DFT results

[LAK on r2SCAN geometries] amorphous InZnO_x (In/Zn = 5/1), In atom (bonded to 5 O; 2.90 Å from the defect) at interstitial H (charge -1; as a hydroxyl; nearest metals Zn at 2.5 Å, In at 2.6 Å, In at 2.9 Å, In at 2.9 Å and In at 3.0 Å) (remark: such values missed their lab check, which had only other elements; a learned potential made the glass; it may ionize in a larger cell; metals trap two of the electrons, and in HSE06 such forms are almost never as stable as charge +1): quadrupole coupling C_Q of ¹¹⁵In = 125 MHz
[r2SCAN ΔSCF on HSE06 geometries] amorphous Al2O3 on amorphous InGa3Zn2O8, Al atom (bonded to 4 O at 1.76 to 2.02 Å and 1 S at 2.26 Å; bonded to the added S; 0.1 Å into the amorphous InGa3Zn2O8 from the interface) at an O vacancy with added S (charge 0; 0.6 Å into the amorphous Al2O3 from the interface) in a stack (remark: atoms' shifts narrowly missed their lab check; one small model of the interface; includes a wider rearrangement of the stack; the frozen core made Al's shifts 12% off in test molecules): core-level Al 2p binding-energy shift (relative to the same atom without the defect) = -0.06 eV
[r²SCAN] θ-Al2O3 in C2/m, cobalt hopping between interstitial positions, path: the lowest for long-range travel along one line, charge 0 (remark: a rival form or path lies close; not checked against measurements): migration volume (positive if pressure raises the barrier) = 0.1 Å³
[LAK on r2SCAN geometries] amorphous InZnO_x (In/Zn = 1/5), O atom (bonded to 4 Zn; 2.66 Å from the defect) at an O vacancy (charge +2; the missing O was bonded to 4 Zn; nearest metals Zn at 1.9 Å, Zn at 2.0 Å, Zn at 2.1 Å, Zn at 2.9 Å and Zn at 3.3 Å) (remark: such values missed their lab check; a learned potential made the glass): quadrupole coupling C_Q of ¹⁷O = -1.61 MHz
[HSE06 on r2SCAN geometries] amorphous In-Ga oxide (In:Ga = 1:2), O atom (bonded to 2 In and 1 Ga at 1.86 to 2.35 Å), defect-free, quenched sample 4 (remark: such values missed their lab check; a learned potential made the glass): quadrupole coupling C_Q of ¹⁷O = 4.38 MHz
[HSE06] interstitial O near the interface of amorphous HfO2 on amorphous In2O3, 2.4 Å into the amorphous HfO2 from interface 1, bonded to 1 Hf + 2 O at charge +2, bonded to 2 Hf + 2 In at charge -2 (remark: one site in one model; the glass itself may hold the carrier; the defect moves or rebonds away from this site; its depth differs with its charge; this method missed its lab check): transition level above valence band of amorphous In2O3 (+2/+1) = 0.51 eV, transition level below conduction band of amorphous In2O3 (+2/+1) = 1.52 eV, transition level above valence band of amorphous HfO2 (+2/+1) = 0.81 eV, transition level below conduction band of amorphous HfO2 (+2/+1) = 4.75 eV
[TASK] Si vacancy near the interface of SiO2 on the (1-100) face of 4H-SiC, 4H-SiC side of interface 2, 0.2 Å deep, C_3O_1 site (remark: one site in one model; a metastable level in HSE06; a broken-symmetry spin state; the same calculation in HSE06 missed its lab check): transition level above valence band of 4H-SiC (-1/-2) = 1.75 eV
[r2SCAN+rVV10] system of one P atom and a single unsupported 1H-WS2 sheet without defects, where it comes down on the surface (remark: within the noise): harmonic wavenumber of the guest with the sheet held still (3rd highest mode) = 79 cm-1
[DD-r2SCAN] β-Ga2O3 in C2/m, zinc-for-gallium substitution adjacent to a lithium interstitial defect, most stable geometry for each charge state (remark: not checked against measurements): relaxation volume (charge 0) = 8.6 Å³, slope of the formation energy with tensile biaxial strain in the (001) plane (charge 0) = -210 meV/%, slope of the formation energy with tensile strain under uniaxial stress along [100] (charge 0) = -120 meV/%
[r2SCAN+rVV10] chlorinated (-111)-oriented slab of monoclinic HfO2 with 9.2 × 10¹⁴ chlorine atoms per cm², reaction Hf(SCH3)2* + Cl* + CH3SH(g) → Hf(SCH3)3* + HCl(g) at a top Hf atom (originally bonded to 4 O and 3 Cl), simulation cell with a 1.31 nm² cross-section parallel to the surface (remark: not checked against measurements; includes the strain of a crowded layer; may include a rearrangement of the surface): reaction energy of the ligand's uptake = 0.36 eV
[HSE06] H_i near the SiO2/Si(001) interface in model 2, bonded to 2 Si (charge +1) or 1 Si (charge -1), 1.3 Å into Si from interface 1 (remark: one site in one model): net spin moment (charge state -1) = 0.00 μB, length of the H atom's shortest bond, to Si (charge state -1) = 1.499 Å, intrinsic atomic orbital (IAO) charge of the H atom (charge state -1) = -0.14 e
[HSE06 on r2SCAN geometries] amorphous phase of In-Ga-Zn-O with 1:3:2 cation stoichiometry, O atom (bonded to 2 In and 1 Ga; 3.25 Å from the defect) at an O vacancy (charge +2; the missing O was bonded to 1 In, 2 Ga and 1 Zn; nearest metals In at 2.1 Å, Zn at 2.3 Å, Ga at 2.4 Å, Ga at 2.4 Å and In at 2.8 Å) (remark: such values missed their lab check; a learned potential made the glass): quadrupole coupling C_Q of ¹⁷O = 4.60 MHz